Computed values

With DFT (r2SCAN), we obtain for an O atom (bonded to 2 In and 1 Ga; to 2 In, 1 Ga and 1 Zn without the defect; 3.33 Å from the defect) at an O vacancy (charge +2; the missing O was bonded to 2 In, 1 Ga and 1 Zn; nearest metals In at 2.3 Å, Zn at 2.5 Å, In at 3.0 Å, Ga at 3.3 Å and Ga at 3.4 Å) in amorphous InGaZnO4 (cooled at 270 K/ps) (remark: not checked against measurements; a learned potential made the glass; includes a lasting rearrangement of the glass; without the cell's charged background, about 0.2 eV higher per unit of positive charge; with the core hole its sign may differ) an O 1s binding energy shift without final-state effects, relative to the O average in the defect-free film of 0.99 eV and a ΔEB(O 1s, initial state) with respect to the same site in the defect-free cell of 0.35 eV.

Calculations on an O atom (bonded to 3 In; 3.23 Å from the defect) at an O vacancy (charge 0; the missing O was bonded to 4 In; nearest metals In at 1.6 Å, In at 1.8 Å, In at 2.4 Å, In at 2.5 Å and In at 3.7 Å) in a-In2O3 with DFT (r2SCAN) (remark: not checked against measurements; a learned potential made the glass; with the core hole its sign may differ) yield an O 1s binding energy shift without final-state effects, relative to the O average in the defect-free film of -0.31 eV and a ΔEB(O 1s, initial state) with respect to the same site in the defect-free cell of -0.05 eV.